We ran DFT (PBEsol) on the band of the O-H stretch of hydrogen-bonded OH bonded to Si (the higher in wavenumber of 2 such; one mode per cell) at the reacting site after the step O-Ru(C5H5)(CO)2* + H2O → O-Ru(OH)(CO)2* + CpH (earlier: RuCpEt(CO)2 binds at O-H and loses Et as C2H6) on α-cristobalite SiO2(101) with 4.9 single silanols per nm² (1.6 nm² cell) (remark: such values missed their lab check in r2SCAN+rVV10; the product may have lower forms) and found that its harmonic frequency ω is 3386 cm-1.